| Crystal | Symmetry | Functional | Result |
|---|---|---|---|
| melonite (nickel ditelluride) | - | r2SCAN+rVV10 | imaginary part of the interband dielectric function at 0.5 eV 64; imaginary part of the interband dielectric function at 0.75 eV 47; imaginary part of the interband dielectric function at 1 eV 41; imaginary part of the interband dielectric function at 1.25 eV 37; imaginary part of the interband dielectric function at 1.5 eV 32; imaginary part of the interband dielectric function at 2 eV 22 |
| tetragonal Ti4NbRh3 | P4/mmm | r2SCAN | imaginary part of the interband dielectric function at 0.5 eV 85; imaginary part of the interband dielectric function at 0.75 eV 60; imaginary part of the interband dielectric function at 1 eV 48; imaginary part of the interband dielectric function at 1.25 eV 37; imaginary part of the interband dielectric function at 1.5 eV 25; imaginary part of the interband dielectric function at 2 eV 18 |
| orthorhombic Ti3CrIr2 | Cmmm | r2SCAN | imaginary part of the interband dielectric function at 0.5 eV 41; imaginary part of the interband dielectric function at 0.75 eV 31; imaginary part of the interband dielectric function at 1 eV 30; imaginary part of the interband dielectric function at 1.25 eV 35; imaginary part of the interband dielectric function at 1.5 eV 42; imaginary part of the interband dielectric function at 2 eV 40 |
| tetragonal MgRh2IrB | P4/mmm | r2SCAN | imaginary part of the interband dielectric function at 0.5 eV 27; imaginary part of the interband dielectric function at 0.75 eV 28; imaginary part of the interband dielectric function at 1 eV 23; imaginary part of the interband dielectric function at 1.25 eV 16; imaginary part of the interband dielectric function at 1.5 eV 20; imaginary part of the interband dielectric function at 2 eV 28 |
| trigonal AgNb2Se4 | P3m1 | r2SCAN+rVV10 | imaginary part of the interband dielectric function at 0.5 eV 0.10; imaginary part of the interband dielectric function at 0.75 eV 0.08; imaginary part of the interband dielectric function at 1 eV 2.6; imaginary part of the interband dielectric function at 1.25 eV 5.3; imaginary part of the interband dielectric function at 1.5 eV 4.8; imaginary part of the interband dielectric function at 2 eV 3.9 |
| orthorhombic Ca3Pd3TlPb2 | Amm2 | r2SCAN | imaginary part of the interband dielectric function at 0.5 eV 62; imaginary part of the interband dielectric function at 0.75 eV 48; imaginary part of the interband dielectric function at 1 eV 36; imaginary part of the interband dielectric function at 1.25 eV 31; imaginary part of the interband dielectric function at 1.5 eV 24; imaginary part of the interband dielectric function at 2 eV 17 |
| orthorhombic NbRuRhAu | Pmmm | r2SCAN | imaginary part of the interband dielectric function at 3 eV 30; imaginary part of the interband dielectric function at 5 eV 7.1 |
| tetragonal Nb6RuZn | I4/mmm | r2SCAN | imaginary part of the interband dielectric function at 3 eV 19; imaginary part of the interband dielectric function at 5 eV 12 |
| cubic Fr2TlAgI6 | Fm-3m | r2SCAN+rVV10 | imaginary part of the interband dielectric function at 0.5 eV 6.4; imaginary part of the interband dielectric function at 0.75 eV 8.5; imaginary part of the interband dielectric function at 1 eV 7.6; imaginary part of the interband dielectric function at 1.25 eV 5.1; imaginary part of the interband dielectric function at 1.5 eV 4.0; imaginary part of the interband dielectric function at 2 eV 1.7 |
| rhombohedral CaHfZn17 | R3m | r2SCAN | imaginary part of the interband dielectric function at 3 eV 24; imaginary part of the interband dielectric function at 5 eV 5.0 |
| orthorhombic La2PdSi3 | Imm2 | r2SCAN | imaginary part of the interband dielectric function at 3 eV 13; imaginary part of the interband dielectric function at 5 eV 9.6 |
| CeMg2Rh3 | P-3m1 | r2SCAN | imaginary part of the interband dielectric function at 0.5 eV 43; imaginary part of the interband dielectric function at 0.75 eV 53; imaginary part of the interband dielectric function at 1 eV 44; imaginary part of the interband dielectric function at 1.25 eV 34; imaginary part of the interband dielectric function at 1.5 eV 28; imaginary part of the interband dielectric function at 2 eV 25 |
| orthorhombic LuNiSi2 | Cmcm | r2SCAN | imaginary part of the interband dielectric function at 3 eV 15; imaginary part of the interband dielectric function at 5 eV 9.5 |
| orthorhombic MoIrPt2 | Pmm2 | r2SCAN | imaginary part of the interband dielectric function at 3 eV 25; imaginary part of the interband dielectric function at 5 eV 7.8 |
| orthorhombic La2NiGe | Pnma | r2SCAN | imaginary part of the interband dielectric function at 3 eV 12; imaginary part of the interband dielectric function at 5 eV 8.4 |
| CrRh | Pmma | r2SCAN | imaginary part of the interband dielectric function at 0.5 eV 110; imaginary part of the interband dielectric function at 0.75 eV 76; imaginary part of the interband dielectric function at 1 eV 60; imaginary part of the interband dielectric function at 1.25 eV 59; imaginary part of the interband dielectric function at 1.5 eV 45; imaginary part of the interband dielectric function at 2 eV 28 |